DFT results

1. orthorhombic Cu5Nb in Cmmm, no. 65: PBEsol (remark: without LO-TO splitting) top zone-centre optical mode 255 cm^-1
2. hexagonal Ti4C2PSe in P-6m2, no. 187: HSE06 mean density of states in a window of roughly ±0.2 eV centred on EF 0.300 states/eV per atom
3. shirokshinite (Mg2NaKSi4O10F2), -1.5% uniaxial strain along [100]: HSE06 calculated direct band gap 7.282 eV
4. ScCu5 in F-43m: PBEsol bulk modulus 140 GPa